At the TM level, VCo in Pm-3m, No. 221 shows a net magnetic moment μ of 0.96 Bohr magnetons per atom.
At the optB86b-vdW level, TaMnIrNi in Pmmm, No. 47 shows a net magnetic moment μ of 0.62 Bohr magnetons per atom.